PET-OMat-S (machine-learned potential) predicts that Ga2AlNSb2 (space group Imm2) has a G_Hill of 32.33 GPa, an aggregate Young's modulus Y (VRH) of 83.59 GPa, a ν_VRH of 0.293, a longitudinal sound velocity vl (polycrystalline) of 4.528 km s⁻¹, a transverse wave speed cT in a polycrystalline solid of 2.451 km s⁻¹ and a Debye temperature from elastic constants of 291.5 K.